Si(001)-(2×1)-Cl surface with the in-plane lattice strained −1.5% from its unstrained value, reaction GeH4(g) + Cl* → H* + GeH3Cl(g) (exchange with a surface group; the two bonds swap partners) at a surface Si atom, 2.29 nm² slab cell / rev-vdW-DF2//r2SCAN+rVV10 (remark: not checked against measurements) / E_ads before reaction (negative = bound) -0.13 eV / reaction energy with both reactants and products at infinite separation 0.23 eV / E_rxn with the gaseous product still adsorbed, relative to the separated reactants 0.37 eV
SiO2(101) surface (α-cristobalite) bearing 4.9 OH/nm² as single silanols, reaction O-HfCl3* + N2H4 → O-HfCl2(NHNH2)* + HCl (co-reactant's ligand exchange; following O-H* + HfCl4 → O-HfCl3* + HCl; the grafted Hf is bonded to one O and one OH of the surface), 1.63 nm² slab cell / ωB97M-V//r2SCAN+rVV10 (remark: not checked against measurements) / E_ads before reaction (negative = bound) -1.38 eV / reaction energy with both reactants and products at infinite separation 0.60 eV / reaction energy for the lowest-energy site found, between separated reactants and separated products 0.32 eV / E_rxn with the gaseous product still adsorbed, relative to the separated reactants 0.31 eV / desorption energy of the gas-phase product 0.29 eV
hydroxylated monoclinic ZrO2(-111), with 4.5 bridging OH per nm², reaction O-Hf(C5H5)(NMe2)2* + H2O → O-Hf(C5H5)(NMe2)(OH)* + HNMe2 (co-reactant's ligand exchange; following O-H* + HfCp(NMe2)3 → O-Hf(C5H5)(NMe2)2* + HNMe2; the grafted Hf is bonded to two O of the surface), 1.33 nm² cell / ωB97M-V//r2SCAN+rVV10 (remark: not checked against measurements) / E_ads before reaction (negative = bound) -1.16 eV / reaction energy with both reactants and products at infinite separation -0.46 eV / reaction energy for the lowest-energy site found, between separated reactants and separated products -1.61 eV / E_rxn with the gaseous product still adsorbed, relative to the separated reactants -1.54 eV / desorption energy of the gas-phase product 1.08 eV
β-Si3N4(0001) with 6.0 × 10^14 cm⁻² NH2 and 6.0 × 10^14 cm⁻² NH, etch step ClF3(g) → ClF2 (near the surface, with no covalent bond to it) + F (held as an anion, near the surface but with no covalent bond to it), with none of the surface's bonds parted (the first reaction of ClF3 near the Si-N back bond (to *NH) of (*N)2(*NH)SiF), lateral cell area of 1.50 nm² / r2SCAN+rVV10 (remark: not checked against measurements) / E_ads before reaction (negative = bound) -0.55 eV / reaction energy with the separated reactants as the zero of energy -0.69 eV
hydroxylated monoclinic HfO2(001), with 7.6 bridging OH per nm², reaction O-H* + ZrCl4 → O-ZrCl3* + HCl (first ligand exchange), periodic cell with a 1.06 nm² cross section / rev-vdW-DF2//r2SCAN+rVV10 (remark: not checked against measurements) / adsorption energy E_ads of the reactant (negative = exothermic) -2.49 eV / E_rxn (non-interacting reactants to non-interacting products) -1.28 eV / net energy change from isolated reactants to isolated products at the most favorable site examined -1.74 eV / net energy change for adsorption plus surface reaction, starting from separated reactants and excluding product desorption -1.85 eV / E_des of the gas-phase product 0.57 eV
otherwise H-terminated Si(001)-(2×1), reaction SiH3Cl(g) → SiH3* + Cl* (dissociative adsorption) at neighbouring atoms of two dimers in one row (bare Ge and bare Ge), 2.36 nm² slab cell / RPBE//r2SCAN+rVV10 (remark: not checked against measurements) / E_ads before reaction (negative = bound) 0.06 eV / reaction energy with the separated reactants as the zero of energy, to the product -1.33 eV
H-covered 4H-SiC(0001) with bilayer steps, apart from the reacting sites, reaction N2(g) → N2* (addition to dangling bonds; one N atom bonds to each site) at an atom of a step's edge and the lower terrace's nearest (bare C and bare Si), 2.62 nm² slab cell / rev-vdW-DF2//r2SCAN+rVV10 (remark: not checked against measurements; one of the step's bonds has already formed) / E_ads before reaction (negative = bound) -0.70 eV
bare anatase TiO2(001), etch step *TiF + HF(g) → *TiF-F + H (on 1 OH) (HF splitting its H-F bond; once the site has reacted with 1 HF), lateral cell area of 1.28 nm² / RPBE//r2SCAN+rVV10 (remark: not checked against measurements) / E_ads before reaction (negative = bound) -0.22 eV / reaction energy with the separated reactants as the zero of energy -0.18 eV
clean Si0.75Ge0.25(001)-(2×1), coherently strained to the Si lattice constant (−1.0%), reaction SiH3CH3(g) → SiH2CH3* + H* (dissociative adsorption) at the two atoms of one dimer (bare Si and bare Si), 2.36 nm² slab cell / rev-vdW-DF2//r2SCAN+rVV10 (remark: not checked against measurements; one random arrangement of the alloy) / E_ads before reaction (negative = bound) -0.58 eV / reaction energy with the separated reactants as the zero of energy, to the product -2.05 eV
pristine Ir(111) surface, reaction NH3 → NH2* + H* (dissociative adsorption), 1.02 nm² slab cell / rev-vdW-DF2//r2SCAN+rVV10 (remark: not checked against measurements) / E_ads before reaction (negative = bound) -1.23 eV / reaction energy with the separated reactants as the zero of energy, to the product -0.80 eV
fluorinated bixbyite In2O3(111), with 3.4 bridging F per nm², etch step *InF2 + HF(g) → *InF2-F + H (on 1 O) (HF splitting its H-F bond), 1.78 nm² cell / rev-vdW-DF2//r2SCAN+rVV10 (remark: not checked against measurements) / adsorption energy E_ads before reaction (negative = exothermic) -0.94 eV / product energy minus the sum of the isolated reactant energies -0.86 eV
InF3(01-12), ligand transfer F* + BCl3 → Cl* + BFCl2, which hands Cl to a top In atom (originally bonded to 6 F; already with 1 Cl in place of as many F), 1.17 nm² cell / rev-vdW-DF2//r2SCAN+rVV10 (remark: not checked against measurements) / E_ads before reaction (negative = bound) -1.10 eV / energy of the separated products relative to the separated reactants -0.59 eV / energy change from the separated reactants to the products as adsorbed, desorption not included -1.85 eV / desorption energy of the volatile product 1.25 eV
clean α-MoO3(010), ligand transfer O* + NbCl5 → O-NbCl4* + Cl*, which hands Cl to a top Mo atom (originally bonded to 6 O), lateral cell area of 1.29 nm² / rev-vdW-DF2//r2SCAN+rVV10 (remark: not checked against measurements; the slab may be too thin) / E_ads before reaction (negative = bound) -0.65 eV / reaction energy with the separated reactants as the zero of energy 0.57 eV
otherwise hydrogen-terminated silicon (001)-(2×1) with one gallium atom just below the adsorption site, reaction SiH2Cl2(g) → SiH2Cl* + Cl* (dissociative adsorption) at the two atoms of one dimer (bare Si and bare Si), 2.36 nm² slab cell / rev-vdW-DF2//r2SCAN+rVV10 (remark: not checked against measurements) / E_ads before reaction (negative = bound) -0.38 eV / reaction energy with the separated reactants as the zero of energy, to the product -1.66 eV
AlN(10-10) surface with every top-layer Al capped by one NH2 and every top-layer N capped by one H, reaction N-AlEt2* + N2H4 → N-AlEt(NHNH2)* + C2H6 (co-reactant's ligand exchange; following N-H* + AlEt3 → N-AlEt2* + C2H6; the grafted Al is bonded to one N and one NH2 of the surface), 0.93 nm² slab cell / RPBE//r2SCAN+rVV10 (remark: not checked against measurements) / E_ads before reaction (negative = bound) 0.01 eV / reaction energy with both reactants and products at infinite separation -1.35 eV / reaction energy for the lowest-energy site found, between separated reactants and separated products -1.24 eV / E_rxn with the gaseous product still adsorbed, relative to the separated reactants -1.25 eV / desorption energy of the gas-phase product -0.10 eV
H-covered InN(0001), reaction SiH4(g) + H* → SiH3* + H2(g) (exchange with a surface group; the molecule's Si atom gives one of its own H atoms to the leaving group, and takes the surface's) at a surface In atom, H on three top atoms in four, 1.30 nm² cell / HSE06-D3(BJ)//r2SCAN+rVV10 (remark: not checked against measurements) / E_ads before reaction (negative = bound) -0.60 eV / reaction energy with both reactants and products at infinite separation -0.46 eV / E_rxn with the gaseous product still adsorbed, relative to the separated reactants -0.66 eV / desorption energy of the gas-phase product 0.20 eV